Calculated properties

[PBEsol] D023 Pd3In: cell volume per atom = 15.6 Å³ per atom
[PBE] TiRuO4 in P-421m, +1% uniaxial strain along [001], other dimensions held: near-Fermi-level density of states (DOS, window half-width ≈ 0.4 eV) = 0.536 states/eV per atom, energy difference ΔE with respect to the unstrained lattice = 1.030 meV/atom, tension-positive uniaxial stress = 3.007 GPa
[PBE] Hf3SnO8 in #115: calculated E_g (direct) = 2.467 eV
[PBE] Hf4AlN3 in #194: E_f = -1.44 eV atom⁻¹